Computed values

formula, system, theory, remark, thermochemical onset at 0 K [eV]
gas-phase dissociative ionization e⁻ + Hf(OMe)3(OSiMe3) → Hf(OMe)2(OSiMe3) + OCH3⁺ (rearranged) + 2 e⁻, -, PBE0-D3(BJ)//ωB97X-D3(BJ), not checked against measurements, 12.30
dissociative attachment PdF(CH3COCHCOCH3) + e⁻ → PdF + CH3COCHCOCH3⁻ in the gas phase, acac: acetylacetonato, B2GP-PLYP-D3(BJ)//ωB97X-D3(BJ), not checked against measurements, 0.05
the gas-phase dissociative ionization e⁻ + TiF2(NMe2)2 → TiF2(NMe2) + NMe2⁺ (rearranged) + 2 e⁻, -, r2SCAN-D4//ωB97X-D3(BJ), not checked against measurements, 9.18
gas-phase dissociative electron attachment e⁻ + GaCl2(NEtMe) → GaCl(NEtMe)⁻ + Cl, -, CCSD(T)//ωB97X-D3(BJ), not checked against measurements, 2.01
the gas-phase dissociative ionization e⁻ + W(CO)4(PMe3) → W(CO)3(PMe3) + CO⁺ + 2 e⁻, -, ωB97M-V//ωB97X-D3(BJ), not checked against measurements, 16.10
the gas-phase dissociative ionization e⁻ + Cu(acac)(py) → Cu(acac) + pyridine⁺ + 2 e⁻, "acac: acetylacetonato, py: pyridine", r2SCAN-D4//ωB97X-D3(BJ), not checked against measurements, 10.37
gas-phase ion-pair formation e⁻ + Nb(NMe2) → Nb⁻ + NMe2⁺ (rearranged) + e⁻, -, PBE0-D3(BJ)//ωB97X-D3(BJ), not checked against measurements; an atom's spin-orbit lowering may be too small, 8.77
gas-phase dissociative ionization e⁻ + VHEt3 → VHEt2 + C2H5⁺ + 2 e⁻, -, CCSD(T)//ωB97X-D3(BJ), not checked against measurements; some of this molecule's thresholds have a large triples correction, 10.05
gas-phase dissociative ionization e⁻ + Zr(NMe2)3(SMe) → Zr(NMe2)3 + SMe⁺ (rearranged) + 2 e⁻, -, PBE0-D3(BJ)//ωB97X-D3(BJ), not checked against measurements, 11.78
the gas-phase dissociative electron attachment e⁻ + MoO2(NH2)(iPr-amd) → MoO2(iPr-amd)⁻ + NH2, "iPr-amd: N,N'-diisopropylacetamidinato", ωB97M-V//ωB97X-D3(BJ), not checked against measurements, 1.50
gas-phase ion-pair formation e⁻ + SbPhCl2 → SbCl2⁻ + Ph⁺ + e⁻, -, CCSD(T)//ωB97X-D3(BJ), not checked against measurements; a ground state's spin is unsure, 9.31
gas-phase dissociative ionization e⁻ + Cr(CO)4(NCMe) → Cr(CO)3(NCMe) + CO⁺ + 2 e⁻, NCMe: acetonitrile, r2SCAN-D4//ωB97X-D3(BJ), not checked against measurements, 15.27
gas-phase dissociative ionization e⁻ + SbCl3(SMe2) → SbCl2(SMe2)⁺ + Cl + 2 e⁻, -, r2SCAN-D4//ωB97X-D3(BJ), not checked against measurements, 9.75
gas-phase dissociative ionization e⁻ + Cr(CO)5(NCMe) → Cr(CO)4(NCMe)⁺ + CO + 2 e⁻, NCMe: acetonitrile, B2GP-PLYP-D3(BJ)//ωB97X-D3(BJ), not checked against measurements; the double hybrid and the other functionals disagree; a ground state's spin is unsure; spin-contaminated, 9.90
gas-phase ion-pair formation e⁻ + LaCl3(SMe2) → LaCl2(SMe2)⁺ + Cl⁻ + e⁻, -, CCSD(T)//ωB97X-D3(BJ), not checked against measurements, 7.10
the gas-phase dissociative ionization e⁻ + GaMe3(py) → GaMe2(py)⁺ + CH3 + 2 e⁻, py: pyridine, ωB97M-V//ωB97X-D3(BJ), not checked against measurements, 7.81
gas-phase dissociative electron attachment e⁻ + IrCp(NCMe) → IrCp⁻ + MeCN, NCMe: acetonitrile, PBE0-D3(BJ)//ωB97X-D3(BJ), not checked against measurements, 2.04
gas-phase dissociative ionization e⁻ + AlMe2(CH2Ph) → AlMe2 + CH2Ph⁺ + 2 e⁻, -, CCSD(T)//ωB97X-D3(BJ), not checked against measurements, 10.30
gas-phase dissociative ionization e⁻ + AlMe2(OCH2CF3) → AlMe(OCH2CF3) + CH3⁺ + 2 e⁻, -, CCSD(T)//ωB97X-D3(BJ), not checked against measurements, 13.37
gas-phase dissociative electron attachment e⁻ + CrCp(NH2) → Cr(NH2) + Cp⁻, -, r2SCAN-D4//ωB97X-D3(BJ), not checked against measurements, 1.68
the gas-phase dissociative ionization e⁻ + ZnMe2(SMe2) → ZnMe2 + Me2S⁺ + 2 e⁻, -, CCSD(T)//ωB97X-D3(BJ), not checked against measurements, 8.91
SnCl4⁻ formation through loss of neutral H2O in DEA to gaseous SnCl4(OH2), -, CCSD(T)//ωB97X-D3(BJ), not checked against measurements, -2.11
ScCl2⁻ formation through loss of neutral NiPr2 in DEA to gaseous ScCl2(NiPr2), -, ωB97M-V//ωB97X-D3(BJ), not checked against measurements, 2.38
gas-phase dissociative ionization e⁻ + HfCl3(NMe2) → HfCl3 + NMe2⁺ (rearranged) + 2 e⁻, -, r2SCAN-D4//ωB97X-D3(BJ), not checked against measurements, 10.02